## SiO2/4H-SiC (polar faces), interstitial H (charge -1; 4.7 Å into the amorphous SiO2 from the interface at the C face (000-1) of 4H-SiC; nearest its centre are H at 0.0 Å, Si at 1.5 Å and O at 2.3 Å) in a stack
PBEsol on HSE06 geometries results
remark: atoms' shifts narrowly missed their lab check; one small model of the interface
initial-state Si 2p binding-energy shift caused by the defect (one atom 3.8 Å from the defect's centre): -0.95 eV
initial-state O 1s binding-energy shift caused by the defect (one atom 3.9 Å from the defect's centre): -0.59 eV
initial-state Si 2p binding-energy shift caused by the defect (one atom 3.9 Å from the defect's centre): -0.40 eV

## subsurface interstitial H under the stepped Mo(321) surface, the most weakly bound atom of an adsorbed layer of 14.4 H atoms/nm² (8 per cell), with the others left on the surface, most stable site up to 2.15 Å deep
rev-vdW-DF2 results
remark: this method missed its lab check on pure metals
energy relative to H on the surface: 0.84 eV

## NiAl (space group Pm-3m), vacancy-mediated migration of Au, replacing aluminum, with an aluminum-site vacancy as its partner
optB86b-vdW on r²SCAN geometries results
remark: not checked against measurements
solute-vacancy binding energy (positive if they attract): 0.30 eV

## Ge(100)-(2×1), with one Br on each dimer atom, etch step (*Ge)GeBr3 → *GeBr + GeBr2(g) (GeBr2 leaving; once the site has reacted with 2 Br2), 1.28 nm² cell
RPBE//r²SCAN+rVV10 results
remark: not checked against measurements; includes the strain of a crowded layer; may include the relief of strain in an etched pit; other bonds change too
reaction energy (to the adsorbed products, before desorption): -1.60 eV

## Ni(CH2CHCH2)Cp adsorbed on Ni(111)
RPBE//rev-vdW-DF2 results
remark: the same calculation in rev-vdW-DF2 missed its lab check
formation energy (against Ni(CH2CHCH2)Cp(g)): 0.55 eV
formation energy (against Ni(s), CH4(g) and H2(g)): 11.18 eV

## the reaction 49/6 NiAl(s) + Ni(acac)2(g) → 11/6 Ni5Al3(s) + 4/3 Al2O3(s) + 13/2 C(s) + 7/2 CH4(g), acac: acetylacetonate
r²SCAN+rVV10//rev-vdW-DF2 results
remark: this method missed its lab check, putting depositions too far uphill
electronic reaction energy: -14.56 eV
reaction free energy with each gas at 1 bar (200 °C): -15.47 eV
reaction free energy with each gas at 1 bar (300 °C): -15.61 eV
reaction free energy with each gas at 1 bar (400 °C): -15.74 eV

## gas-phase dissociation GaCl(NMe3) → GaCl + NMe3
B2GP-PLYP-D3(BJ)//ωB97X-D3(BJ) results
remark: not checked against measurements
bond dissociation energy at 0 K: 0.64 eV

## Ir (space group Fm-3m), compressive loading in the [110] direction, uniaxial stress state
r²SCAN results
remark: past the first instability in r2SCAN
transverse strain (perpendicular to the load and to [001], at 19% compressive strain): 2.5 %
transverse strain (perpendicular to the load and to [001], at 20% compressive strain): 2.5 %
transverse strain (perpendicular to the load and to [001], at 22% compressive strain): 3.0 %

## the reaction cyclo[C(CHC)CHCHCHCH]* → CHCHCHC(CH)CHC* on Rh(111) precovered with 3.0 I per nm², 1.01 nm² cell
rev-vdW-DF2 results
C-C distance in the transition state (breaking bond): 2.00 Å
magnitude of the transition state's imaginary frequency (rigid slab): 450 cm-1
net Bader charge on the adsorbate in the transition state: -0.65 e
zero-point correction to the forward barrier: -0.07 eV

## a-InGaZnO (In:Ga:Zn = 1:1:2), O atom (bonded to 1 In and 2 Ga; 3.59 Å from the defect) at interstitial H (charge -1; as H on metal; nearest metals Zn at 1.7 Å, Ga at 1.7 Å, Zn at 2.9 Å, Zn at 3.0 Å and In at 3.3 Å)
LAK on r²SCAN geometries results
remark: such values missed their lab check; a learned potential made the glass; usually not the lowest form at this charge; includes a lasting rearrangement of the glass; the sign means little, as η is near 1
quadrupole coupling C_Q of ¹⁷O: 3.68 MHz

## ordered Hf0.5Zr0.5O2 (space group Pc), Si(Hf), polar orthorhombic phase, Hf and Zr in alternate (001) planes, charge 0, C1 symmetry, local vibrational mode: the highest of 3
HSE06 at r²SCAN's lattice results
remark: its lab check passed, but had no case like this; the structure may be metastable in r2SCAN
harmonic wavenumber: 987 cm-1

## gas-phase dissociation ZnEtBr → ZnEt + Br
CCSD(T)//ωB97X-D3(BJ) results
remark: not checked against measurements
bond dissociation energy at 0 K: 4.13 eV

## gas-phase reaction Ti(NH2)2(NMe2)2 → Ti(NH2)2(NMe2) + NMe2
a collision-limit estimate on PBE0-D3(BJ) results
remark: not checked against measurements
log10 of an upper bound on the high-pressure rate constant in s⁻¹ (200 °C): -13.5
log10 of an upper bound on the high-pressure rate constant in s⁻¹ (300 °C): -7.7
log10 of an upper bound on the high-pressure rate constant in s⁻¹ (400 °C): -3.7

## monoclinic HfO2 (space group P21/c), Ag(Hf), μ_tot(q = +1) = 0 μB, μ_tot(q = 0) = 1 μB
HISS results
remark: one charge is never the lowest (negative U); the carrier changes its orbital on the way; one vibration describes it poorly; the host also self-traps holes; such barriers missed their lab check, and real ones can be far lower
classical capture barrier from the configuration-coordinate curves (hole capture at charge 0): 0.39 eV

## adsorbed COH species on the N-terminated (10-11) facet of ε-phase TaN
rev-vdW-DF2 results
shortest bond from adsorbate C to surface Ta: 2.23 Å
C-O bond length within the adsorbate: 1.38 Å
O-H bond length within the adsorbate: 0.98 Å

## oxygen interstitial (O_i) in a-In-Ga-Zn-O with In:Ga:Zn = 2:3:1, at a site where it rests at charge 0 as a peroxide ion, with O bonded to Ga at 1.94 Å, In at 2.25 Å, Ga at 2.29 Å, and O bonded to In at 2.21 Å, In at 2.35 Å, Fermi level at the conduction band minimum, against ½O2
HISS results
remark: a learned potential made the glass; not checked against measurements, and a related check on crystals missed; a single hole may be bound too weakly; one site in one model; a lower form of another sort isn't counted
formation energy (charge -1): 0.34 eV